Q: What does MACE-MPA-0 (machine-learned potential) give for Ag9CuIn2Sn4 (Cm) (under uniaxial strain of +1% in the [100] direction)?
A: The strain energy per atom is 0.164 meV/atom and the tension-positive uniaxial stress is 0.261 GPa.

Q: What does PET-MAD-S 1.6 (machine-learned potential) give for YSc2AlN4 (C2) ((100)-plane biaxial strain: -1.5%)?
A: The strain energy per atom is 7.370 meV/atom and the average in-plane normal stress (+ tensile, − compressive) is -7.089 GPa.

Q: What does r²SCAN give for W3MoO12 (Pmm2) (-1.5% uniaxial strain along [010])?
A: The strain energy per atom is 2.281 meV/atom and the tension-positive uniaxial stress is -3.461 GPa.

Q: What does optB88-vdW give for SnGeTe2 (Pmn21) (-0.8% biaxial strain in the (010) plane)?
A: The strain energy per atom is 1.045 meV/atom and the average in-plane normal stress (+ tensile, − compressive) is -0.576 GPa.